formula & symmetry & expt. & theory & heat of formation [eV atom⁻¹] \\
\hline
Fe1 Pd1 Pt1 & I4mm, tetragonal & - & r²SCAN & -0.25 \\
Al2 Ge2 K3 Mn5 O18 & P1, triclinic & - & r²SCAN & -2.23 \\
alpha-P₄S₅ & - & formation enthalpy = -72.8 kcal/mol (298 K) & r2SCAN+rVV10 & -0.19 \\
Au1 Ga1 O5 Si1 & P2/m, monoclinic & - & r²SCAN & -1.75 \\